Simulation summary

Compound, Space group, Theory, Result
W2SiP, P4mm, r2SCAN meta-GGA, nearest-neighbour W–P distance 2.50 Å; nearest-neighbour W–Si distance 2.51 Å
C20H10O18Sm2, P-1, r2SCAN+rVV10, nearest-neighbour H–O distance 0.96 Å; nearest-neighbour H–C distance 1.08 Å; nearest-neighbour C–O distance 1.23 Å; C–C nearest-neighbor distance 1.39 Å; nearest-neighbour Sm–O distance 2.34 Å
BiPd4Ba2Sb3, P-4m2, r2SCAN+rVV10, nearest-neighbour Pd–Sb distance 2.69 Å; nearest-neighbour Pd–Bi distance 2.77 Å; nearest-neighbour Ba–Pd distance 3.54 Å
CoMg2, Fddd, r2SCAN meta-GGA, Co–Co nearest-neighbor distance 2.54 Å; nearest-neighbour Mg–Co distance 2.63 Å
Rh2Cr, I4/mmm, r2SCAN meta-GGA, nearest-neighbour Cr–Rh distance 2.64 Å
SnNi4La2P3, P-4m2, r2SCAN meta-GGA, nearest-neighbour Ni–P distance 2.31 Å; nearest-neighbour Ni–Sn distance 2.48 Å; nearest-neighbour La–Ni distance 3.06 Å
CH4O2N2, P2_12_12_1, r2SCAN+rVV10, nearest-neighbour H–N distance 1.02 Å; nearest-neighbour C–O distance 1.26 Å
Ca2Pt2GaGe3, Cm, r2SCAN meta-GGA, nearest-neighbour Pt–Ge distance 2.60 Å; nearest-neighbour Pt–Ga distance 2.62 Å; nearest-neighbour Ca–Pt distance 2.94 Å
SnHf3N2, P6_3/mmc, r2SCAN meta-GGA, nearest-neighbour Hf–N distance 2.24 Å; nearest-neighbour Hf–Sn distance 3.03 Å
SrCa2Cu, P4/mmm, r2SCAN meta-GGA, nearest-neighbour Ca–Cu distance 3.12 Å; Sr–Sr nearest-neighbor distance 3.72 Å
Sr2YPd4Ge3, P-4m2, r2SCAN meta-GGA, nearest-neighbour Pd–Ge distance 2.50 Å; nearest-neighbour Y–Pd distance 2.80 Å; nearest-neighbour Sr–Ge distance 3.33 Å
AuMoTa, P2_1/m, r2SCAN meta-GGA, nearest-neighbour Ta–Mo distance 2.74 Å; nearest-neighbour Ta–Au distance 2.79 Å
Sn4Rh3NiLa2, P-4m2, r2SCAN meta-GGA, nearest-neighbour Rh–Sn distance 2.59 Å; nearest-neighbour Ni–Sn distance 2.60 Å; nearest-neighbour La–Ni distance 3.39 Å
MnLi2Cl4, Imma, r2SCAN+U, nearest-neighbour Li–Cl distance 2.36 Å; nearest-neighbour Mn–Cl distance 2.50 Å
Tl2Te3O7, P-1, r2SCAN meta-GGA, nearest-neighbour Te–O distance 1.84 Å; nearest-neighbour Tl–O distance 2.48 Å
Li2B24C, P-4n2, r2SCAN meta-GGA, nearest-neighbour B–C distance 1.65 Å; B–B nearest-neighbor distance 1.70 Å; nearest-neighbour Li–B distance 2.02 Å
KCmGeS4, P2_1, r2SCAN+rVV10, nearest-neighbour Ge–S distance 2.18 Å; Cm–S nearest-neighbor distance 2.83 Å; nearest-neighbour K–S distance 3.18 Å
Ti2IrGa3, P63/mmc, r2SCAN meta-GGA, nearest-neighbour Ir–Ga distance 2.49 Å; Ga–Ga nearest-neighbor distance 2.56 Å; Ti–Ti nearest-neighbor distance 2.71 Å
MoK2BrCl6, P1, r2SCAN+U+rVV10, nearest-neighbour Mo–Cl distance 2.35 Å; nearest-neighbour Br–Cl distance 2.83 Å; nearest-neighbour K–Cl distance 3.00 Å
Sn2Ga3Mg8, Cmmm, r2SCAN meta-GGA, nearest-neighbour Mg–Ga distance 2.84 Å; nearest-neighbour Mg–Sn distance 2.88 Å
Ga2GeS, I-42d, r2SCAN meta-GGA, nearest-neighbour Ga–Ge distance 2.41 Å; nearest-neighbour Ga–S distance 2.45 Å
C26H18Br2N2Ni, P-1, r2SCAN+rVV10, nearest-neighbour H–C distance 1.08 Å; nearest-neighbour N–C distance 1.16 Å; C–C nearest-neighbor distance 1.38 Å; nearest-neighbour Ni–C distance 1.81 Å; nearest-neighbour Ni–Br distance 2.31 Å
Al2InAu4La, R-3m, r2SCAN meta-GGA, nearest-neighbour Au–Al distance 2.62 Å; nearest-neighbour Au–In distance 2.92 Å; nearest-neighbour La–Au distance 3.18 Å
NpAuI5, C2/c, r2SCAN+rVV10, nearest-neighbour Au–I distance 2.66 Å; nearest-neighbour Np–I distance 2.91 Å